Simulation summary

We ran DFT-r2SCAN on Ge on Y's site next to interstitial O in cubic Y2O3 in Ia-3 (remark: Ge_Y–O_i(-1) is lower with its parts further apart) and found that its (+/-) defect level above the top of the valence band is 1.31 eV and its (-/3-) defect level above the top of the valence band is 3.19 eV. When zirconium at the yttrium position in YBO2Se in #36 (in the growth that favours it most) is calculated with r2SCAN with HSE06 band edges, the E_form (EF at midgap) is 0.84 eV. We ran DFT-HSE06 on an aluminum vacancy defect in ordered Sc0.25Al0.75N in #8 (site 2a at 0.24 0 0.9) and found that its (3+/2+) defect level above the top of the valence band is 1.17 eV, its (3+/2+) defect level below the bottom of the conduction band is 3.86 eV, its acceptor ionization energy (0/-) is 1.76 eV, its (0/-) defect level below the bottom of the conduction band is 3.27 eV, its (-/2-) defect level above the top of the valence band is 2.10 eV and its (-/2-) defect level below the bottom of the conduction band is 2.93 eV. We ran DFT-r2SCAN on the (101) surface of MnFe4B2P in I4/mcm (ending in half a plane of P over Fe) and found that its workfunction is 4.5 eV. When the (100) surface plane of HfNiCuIn in #216 (terminated by a half-occupied layer of NiCu over HfIn) is calculated with DFT-r2SCAN, the workfunction is 4.3 eV. We ran DFT-r2SCAN on the (111) surface plane of ErP in #225 (terminated by a half-occupied layer of Er over P) and found that its Δz of surface Er (positive away from the slab center) is -0.42 Å. When Na vacancy in NaAlSiO4 in Pca21 (site 4a at 0.02 0.05 0) is calculated with r2SCAN with HSE06 band edges (remark: further charges may be stable), the luminescence band width at room temperature for capture of an electron by the defect with charge 0 is 0.85 eV. We ran r2SCAN+rVV10 with HSE06 band edges on nitrogen at the sulfur position in Sb2Te2S in #166 (in the growth that favours it most) and found that its E_form (EF at midgap) is 2.56 eV. When interstitial C next to interstitial C in C in Fd-3m is calculated with DFT-HSE06 (remark: shallow levels aren't counted), the highest stable charge state q_max is 1 e and the minimum stable defect charge q is -1 e. We ran r2SCAN+rVV10 on a neutral arsenic vacancy defect in monoclinic As2Se3 in #14 (site 4e at 0.11 0.18 0.49, As-rich) (remark: ends as Se on As's site beside a vacancy of Se) and found that its defect formation energy without geometry optimisation is 3.09 eV and its ΔM_tot is 1 Bohr magnetons. When a neutral lithium vacancy defect in Li2O2 in #12 (Li-rich) is calculated with DFT-r2SCAN, the defect formation enthalpy ΔHf is 4.0 eV. When the (110) surface plane of L21 Ni2TiSn (terminated by Ni2TiSn over Ni2TiSn) is calculated with DFT-r2SCAN, the direction-averaged surface stress (tensile positive) is 3.3 N/m.